DFT results

At the r²SCAN+rVV10+SOC level, the (10-10) surface of AuCuSn2 (P-3m1) (3.7 Å film) shows an electronic density of states near the Fermi level (within about 0.2 eV) of 0.519 states/eV per atom.